Computed values

- gas-phase dissociative ionization e⁻ + MnCpF → MnF⁺ + Cp + 2 e⁻: ωB97M-V//ωB97X-D3(BJ) (remark: not checked against measurements) thermochemical threshold energy at 0 K 11.27 eV